Calculations on the point defect $\mathrm{Ti_{Hf}}$ in HfS$_3$ (space group No. 11) (1 out of 8) with rVV10 yield a substitution energy of 0.90 eV. Calculations on the point defect $\mathrm{Mo_{Sb}}$ in ZrSbSe (space group No. 12) (1 out of 10) with r2SCAN yield a substitution energy of 3.20 eV. With PBEsol, we obtain for the point defect $\mathrm{Ti_{Nb}}$ (site 3 of 3) in Nb$_7$Au (space group No. 123) (1 out of 28) a substitution energy of -0.24 eV. With WC, we obtain for the point defect $\mathrm{Cl_{O}}$ in cubic BaFeO$_3$ (1 out of 24) (remark: doubtful: it includes the strain energy of another functional's geometry) a substitution energy of 1.72 eV. Calculations on the point defect $\mathrm{In_{Al}}$ in MgAl$_2$O$_4$ spinel (1 out of 16) with TM (remark: doubtful: it includes the strain energy of another functional's geometry) yield a substitution energy of 4.42 eV. With PET-OMat-S (machine-learned potential), we obtain for the point defect $\mathrm{Al_{Zn}}$ in K$_2$NaZnF$_6$ (space group No. 87) (1 out of 4) a substitution energy of -7.68 eV. Calculations on the point defect $\mathrm{Zn_{Mg}}$ in Mg$_2$NiCu$_3$ (space group No. 166) (1 out of 8) with vdW-DF3-opt2 (remark: doubtful: it includes the strain energy of another functional's geometry) yield a substitution energy of 0.43 eV. Calculations on the point defect $\mathrm{B_{N}}$ (next to 2 Hf and 4 Y) in Y$_4$HfN$_5$ (space group No. 87) (1 out of 15) with PBEsol yield a substitution energy of 4.21 eV.